Simulation summary

When Si at the (114)[1-10] Σ9 STGB of bcc W (solute in place of W, solute density per area 1.17 nm⁻²) is calculated with DFT-r2SCAN, the shortest Si-W contact is 2.55 Å, the Bader charge on the silicon solute is -0.64 e and the normal expansion relative to the clean grain boundary is -0.07 Å.